Computed values

Within r²SCAN, an In atom (bonded to 6 O; 2.71 Å from the defect) at interstitial H (charge -1; as H on metal; nearest metals Ga at 1.6 Å, Ga at 2.6 Å, In at 2.7 Å, Zn at 2.9 Å and Ga at 3.0 Å) in amorphous InGaZnO4 (remark: such values missed their lab check, which had only other elements; a learned potential made the glass; usually not the lowest form at this charge) is found to have a quadrupole coupling constant C_Q of ¹¹⁵In of 182 MHz and an electric field gradient asymmetry parameter of 0.86.
Within LAK on r2SCAN geometries, an In atom (with a share of the trapped electrons; neighbours O at 2.12, 2.16, 2.17, 2.20 and 2.47 Å; nearest metal Ga at 2.77 Å; 3.69 Å from the defect) at an O vacancy holding one H (charge -1; as H on metal; the missing O was bonded to 3 In and 1 Ga; nearest metals In at 2.1 Å, Ga at 2.2 Å, In at 2.5 Å, In at 2.7 Å and In at 3.7 Å) in amorphous In-Ga oxide (In:Ga = 3:1) (remark: such values missed their lab check, which had only other elements; a learned potential made the glass; it may ionize in a larger cell; metals trap two of the electrons, and in HSE06 such forms are almost never as stable as charge +1) is found to have a quadrupole coupling constant C_Q of ¹¹⁵In of 182 MHz and an electric field gradient asymmetry parameter of 0.62.